LAK on r2SCAN geometries run on P63mc GaN containing 1.2×10²¹ cm⁻³ of Sn_Ga substitutional defects (2.78% of Ga sites), periodic charge-neutral doping, pristine r2SCAN lattice constants, SOC not included (remark: the same calculation in HSE06 missed its lab check) finished: calculated change in the gap between the host-like VBM and CBM on doping = -0.128 eV
LAK on r2SCAN geometries run on N-substituted 3C-SiC (F-43m, 0.926% of the Si sublattice, dopant concentration 4.5×10²⁰ cm⁻³), periodic doping, neutral charge state, lattice vectors held at pristine r2SCAN values, 3m symmetry at the dopant, SOC off (remark: not checked against measurements; other states lie between the host-like edges) finished: calculated change in the gap between the host-like VBM and CBM on doping = 0.028 eV
LAK on r2SCAN geometries run on zinc-blende SiC (3C, F-43m) with 3.12% N substitution on the C sublattice (1.5×10²¹ dopants/cm³), periodic charge-neutral doping, pristine r2SCAN lattice constants, SOC not included (remark: the same calculation in HSE06 missed its lab check) finished: calculated change in the gap between the host-like VBM and CBM on doping = -0.023 eV
r²SCAN run on Mg-doped InGaZnO4 (R3m, 6.25% of Zn sites, 7.7×10²⁰ cm⁻³), ordered uncharged dopants in a crystal with separate gallium and zinc layers, r2SCAN-optimized lattice of the undoped material, spin-orbit effects ignored (remark: the same calculation in HSE06 missed its lab check) finished: calculated change in the gap between the host-like VBM and CBM on doping = 0.057 eV
TASK on r2SCAN geometries run on InGaZnO4:Ce (R3m, 25% substitution on the Ga site, [Ce] = 3.1×10²¹ cm⁻³), ordered uncharged dopants in a crystal with separate gallium and zinc layers, r2SCAN-optimized lattice of the undoped material, spin-orbit effects ignored (remark: the same calculation in HSE06 missed its lab check; dopant states pin the Fermi level, so the carrier count is an estimate) finished: calculated change in the gap between the host-like VBM and CBM on doping = 0.029 eV
HSE06 on r2SCAN geometries run on heavily doped SiGe (F-43m) with 3.12% substitution of Si by P ([P] = 7.3×10²⁰ cm⁻³), atomically ordered alloy, neutral dopants on a regular lattice, r2SCAN cell of the dopant-free crystal, SOC off (remark: this method missed its lab check) finished: calculated change in the gap between the host-like VBM and CBM on doping = -0.014 eV
LAK on r2SCAN geometries run on SnO2 (P42/mnm) with a substitutional lead concentration of 1.7×10²¹ cm⁻³ (6.25% of the tin positions), periodic charge-neutral doping, pristine r2SCAN lattice constants, SOC not included (remark: the same calculation in HSE06 missed its lab check) finished: calculated change in the gap between the host-like VBM and CBM on doping = -0.192 eV
r²SCAN run on zinc-blende SiC (3C, F-43m) with 3.12% Al substitution on the Si sublattice (1.5×10²¹ dopants/cm³), periodic charge-neutral doping, pristine r2SCAN lattice constants, SOC not included (remark: the same calculation in HSE06 missed its lab check) finished: calculated change in the gap between the host-like VBM and CBM on doping = -0.014 eV
r²SCAN run on GaAs (F-43m) with N on 6.25% of the As sites (1.4×10²¹ cm⁻³), periodic array of neutral dopants, at the undoped r2SCAN lattice, no spin-orbit coupling (remark: the same calculation in HSE06 missed its lab check) finished: calculated change in the gap between the host-like VBM and CBM on doping = -0.661 eV
r²SCAN run on Al-doped β-Ga2O3 (C2/m, 2.5% of Ga sites substituted, 9.5×10²⁰ cm⁻³), neutral impurity under periodic boundary conditions, site surrounded by 6 O, site-symmetry group m (Cs), cell held at the undoped r2SCAN lattice, without spin-orbit coupling (remark: the same calculation in HSE06 missed its lab check; another form is close in energy, and other methods may prefer it) finished: calculated change in the gap between the host-like VBM and CBM on doping = 0.015 eV
r²SCAN run on In2O3 (Ia-3) doped on In sites at an atomic ratio Mo/(Mo + In) = 6.25% (1.9×10²¹ cm⁻³), ordered neutral dopants, site CN = 6 (O neighbors), undoped-host lattice (r2SCAN), site sym. -3, w/o SOC (remark: the same calculation in HSE06 missed its lab check; another form is close in energy, and other methods may prefer it; dopant states pin the Fermi level, so the carrier count is an estimate) finished: calculated change in the gap between the host-like VBM and CBM on doping = 0.200 eV
TASK on r2SCAN geometries run on In2O3 (Ia-3) doped on In sites at an atomic ratio Zr/(Zr + In) = 6.25% (1.9×10²¹ cm⁻³), ordered neutral dopants, site CN = 6 (O neighbors), undoped-host lattice (r2SCAN), site sym. 2, w/o SOC (remark: the same calculation in HSE06 missed its lab check; another form is close in energy, and other methods may prefer it) finished: calculated change in the gap between the host-like VBM and CBM on doping = 0.164 eV